First-principles data

crystal & symmetry & system & method & ρ$_0$ [micro-ohm cm] & concentration-normalised residual resistivity of the defects [μΩ cm per % of sites] \\
\hline
ZrN & Fm$\bar{3}$m, cubic & randomly distributed substitutional B on N sites, mean over directions with stationary atoms, defect-to-lattice-site ratio 2.9:100, or 6% of the nitrogen positions & LDA + Kubo-Greenwood on PBEsol geometries & 5.4 & 1.9 \\